* PdNiMnO6 (P312): B3LYP (remark: doubtful: it includes the strain energy of another functional's geometry) energy of mixing from MnPd2O6 and MnNi2O6 in the P-31m structure 7.506 meV/atom